Simulation summary

Hf<sub>4</sub>CuS<sub>8</sub> (F-43m) / r2SCAN meta-GGA / absorption of a small sphere in water (400 to 700 nm): 9.2 μm²/μm³ / absorption of a small sphere in water (700 to 1350 nm): 2.4 μm²/μm³
Cu<sub>2</sub>ZrY (P4/mmm) / r2SCAN meta-GGA / volume: 19.0 Å³ per atom
CuTi<sub>5</sub> (Cmmm) / r2SCAN meta-GGA / nearest neighbours (Ti–Ti): 2.76 Å / nearest neighbours (Ti–Cu): 2.79 Å
SnVTi (I4/mmm) / r2SCAN meta-GGA / shear modulus: 37.1 GPa / Young's modulus: 99.5 GPa / Poisson ratio: 0.34 / density: 6.64 g/cm³ / hydrostatic bulk modulus: 105 GPa / universal anisotropy index: 8.1
C<sub>13</sub>H<sub>12</sub>N<sub>4</sub>O<sub>7</sub> (P-1) / r2SCAN+rVV10 / nearest neighbours (C–C): 1.37 Å
MnSr<sub>4</sub>N<sub>4</sub> (P-1) / r2SCAN meta-GGA / volume: 19.1 Å³ per atom
C<sub>8</sub>H<sub>12</sub>I<sub>2</sub>Se (C2/c) / r2SCAN+rVV10 / formation energy: -0.06 eV per atom
SrY7 (Fm-3m) / r2SCAN meta-GGA / bulk modulus: 34 GPa
Bi<sub>2</sub>Mg<sub>6</sub>AsN (Fm-3m) / r2SCAN meta-GGA / volume: 20.6 Å³ per atom
SrPd4Pt (Cmmm) / r2SCAN meta-GGA / shear modulus: 55.4 GPa / Young's modulus: 146 GPa / Poisson ratio: 0.31 / density: 10.6 g/cm³ / hydrostatic bulk modulus: 129 GPa / universal anisotropy index: 0.12
AlGa<sub>5</sub>Ir<sub>6</sub> (Immm) / r2SCAN meta-GGA / colour CIELAB (L*): 73 / colour CIELAB (a*): 2 / colour CIELAB (b*): 2 / colour CIELAB (C*): 3
SnPtSr<sub>2</sub> (P2<sub>1</sub>/m) / HSE06 hybrid DFT / calculated band gap with spin-orbit coupling: 0.00 eV
ScNiIO<sub>6</sub> (P-31c) / r2SCAN meta-GGA / magnetic moment: 0.00 μB per atom
C20H14Cl2N2 (P-1) / r2SCAN+rVV10 shifted to the HSE06 gap / onset of direct absorption at 1 per μm: 4.52 eV / calculated onset above band gap: 0.03 eV / onset of direct absorption at 10 per μm: 4.56 eV / direct absorption at 589 nm: 0.00 per μm / efficiency of an ideal solar cell 0.5 μm thick by direct absorption: 0.0 %
InCu<sub>2</sub>Rh<sub>5</sub>La<sub>2</sub> (P4/mbm) / r2SCAN meta-GGA / electrons per atom (filled shells, Cu 3d): 9.6 / band centre from the Fermi level (filled shells, Cu 3d): -3.07 eV / electrons per atom (filled shells, In 5s): 1.1 / band centre from the Fermi level (filled shells, In 5s): -5.92 eV / electrons per atom (filled shells, In 5p): 2.0 / band centre from the Fermi level (filled shells, In 5p): -2.67 eV
Ir<sub>5</sub>RhMo<sub>2</sub> (Amm2) / r2SCAN meta-GGA / states at the Fermi level: 0.58 per eV per atom
C<sub>40</sub>H<sub>32</sub>N<sub>2</sub>O<sub>4</sub> (P-1) / r2SCAN+rVV10 / calculated least direct gap: 4.00 eV
TiNiY<sub>2</sub>O<sub>6</sub> (R3) / r2SCAN+U / field gradient Vzz (Ni): 0.021 ×10²¹ V/m² / field gradient's asymmetry (Ni): 0.00 / quadrupole coupling size (Ni): 0.082 MHz / highest NQR line (Ni): 0.041 MHz / field gradient Vzz (Ti): 1.19 ×10²¹ V/m² / field gradient's asymmetry (Ti): 0.00
Sn<sub>4</sub>Te<sub>3</sub>Se (P2/c) / r2SCAN+rVV10 / mean Bader charge (Sn): 0.74 e / mean Bader charge (Te): -0.69 e / mean Bader charge (Se): -0.89 e
LiLaGeO4 (Pbcn) / r2SCAN meta-GGA / formation energy: -2.70 eV per atom
Hf3Ni (Cmcm) / r2SCAN meta-GGA / width of hyperbolic range: 0.00 eV / mean interband ε2 from 800 to 2500 nm: 45
Zn<sub>2</sub>Ag<sub>4</sub>Ba<sub>3</sub> (C2/m) / r2SCAN meta-GGA / states at the Fermi level per eV per atom of its element (Ba 5d): 1.03 / states at the Fermi level per eV per atom of its element (Ag 4d): 0.032 / states at the Fermi level per eV per atom of its element (Zn 3d): 0.005
AlInMg<sub>3</sub> (Pnma) / r2SCAN meta-GGA (remark: metallic, and in good metals electrons carry most of the heat) / bulk over shear modulus: 1.88 / longitudinal sound speed: 5.03 km/s / transverse sound speed: 2.80 km/s / mean sound speed: 3.12 km/s / Debye temperature: 337 K / minimum lattice thermal conductivity: 0.78 W/(m K)
Pd<sub>4</sub>NiTi<sub>5</sub> (P4/mmm) / r2SCAN meta-GGA / interband ε2 (0.5 eV): 91 / interband ε2 (0.75 eV): 49 / interband ε2 (1 eV): 34 / interband ε2 (1.25 eV): 28 / interband ε2 (1.5 eV): 21 / interband ε2 (2 eV): 15